DFT results

According to DFT-LDA, AlFe3N4 (R3m) has a density of states within about 0.2 eV of the Fermi level of 0.701 states/eV per atom and a largest spin moment on one atom of 0.001 μB.
At the BEEF-vdW level, FeMn2As (F-43m) (+1% isotropic strain within the (110) plane) (remark: doubtful) shows a density of states within about 0.2 eV of the Fermi level of 0.742 states/eV per atom, a mean Fermi velocity of 1.689 10⁵ m/s, a spin polarisation near the Fermi level of 97.56 % and a largest spin moment on one atom of 2.679 μB.
At the vdW-DF-C09 level, AlRu3YP (P-6m2) (remark: doubtful) shows a density of states within about 0.2 eV of the Fermi level of 0.897 states/eV per atom.
According to GGA-PBEsol, Cr6InSi (Pm-3) (+2% biaxial strain in the (001) plane, other dimensions held) has a density of states within about 0.2 eV of the Fermi level of 0.650 states/eV per atom, an energy relative to the unstrained cell of 14.51 meV/atom and a mean in-plane stress, positive in tension of 9.075 GPa.